1. Nb2O5 (amorphous), reaction Nb-O + NH3 → Nb-NH2 + H-O of one molecule with one Nb-O bond, attack at the Nb of one NbO6 unit, 2 Å bond taken as typical, leaving O shared by 2 Nb with a bridging angle of 148°: transition-state theory on r2SCAN+rVV10 (remark: not checked against measurements; a learned potential made the glass; other bonds change too; may be several orders of magnitude too high; the search is unsure in glasses with a metal; the attacked bond doesn't fully break; no tunnelling or back reaction) log10 of the rate per bond in s⁻¹ (in equilibrium with the gas at 1 bar, 25 °C) -25.5
2. WO3 (amorphous), reaction W-O + H2S → W-SH + H-O of one molecule with one W-O bond, at one 1.7 Å bond picked for a low transition state, with the attacked W bonded to 4 O, and the leaving O to 1 W: transition-state theory on r2SCAN+rVV10 (remark: not checked against measurements; a learned potential made the glass; other bonds change too; its cells are open ones, with large voids; the search is unsure in glasses with a metal; the attacked bond doesn't fully break; no tunnelling or back reaction) log10 of the rate per bond in s⁻¹ (in equilibrium with the gas at 1 bar, 400 °C) 6.5, log10 of the rate per bond in s⁻¹ (in equilibrium with the gas at 1 bar, 900 °C) 5.9
3. Y2Si2O7 (amorphous), reaction Si-O + NH3 → Si-NH2 + H-O of one molecule with one Si-O bond, local geometry of one site picked for a low-energy final state: 1.65 Å bond from the attacked Si (4 O ligands) to the leaving O (bound to 1 Si and 2 Y, angles to the bond 92° and 122°): transition-state theory on r2SCAN+rVV10 (remark: not checked against measurements; a learned potential made the glass; other bonds change too; the search is unsure in glasses with a metal; rough, as the saddle's unstable mode wasn't resolved; no tunnelling or back reaction) log10 of the rate per bond in s⁻¹ (in equilibrium with the gas at 1 bar, 400 °C) -12.2, log10 of the rate per bond in s⁻¹ (in equilibrium with the gas at 1 bar, 900 °C) -5.3
4. ZrSiO4 (amorphous), reaction Zr-O + NH3 → Zr-NH2 + H-O of one molecule with one Zr-O bond, at one representative 2.24 Å Zr–O bond, attacked Zr coordinated by 6 O, leaving O by 1 Si and 2 Zr at 106° and 129° to that bond: transition-state theory on r2SCAN+rVV10 (remark: not checked against measurements; a learned potential made the glass; other bonds change too; may be several orders of magnitude too high; the search is unsure in glasses with a metal; the attacked bond doesn't fully break; no tunnelling or back reaction) log10 of the rate per bond in s⁻¹ (in equilibrium with the gas at 1 bar, 25 °C) -47.3